Simulation summary

At the HSE06 hybrid DFT level, a C-for-O substitution in zircon (ZrSiO4) (remark: this charge state isn't settled) shows a dNN(C–Si) at q = 0 of 1.79 angstrom, a magnitude of the C displacement from its lattice site for defect charge 0 of 0.18 angstrom, a dNN(C–Si) at q = -1 of 1.75 angstrom, a magnitude of the C displacement from its lattice site for defect charge -1 of 0.04 angstrom, a dNN(C–Si) at q = -2 of 1.71 angstrom and a magnitude of the C displacement from its lattice site for defect charge -2 of 0.04 angstrom.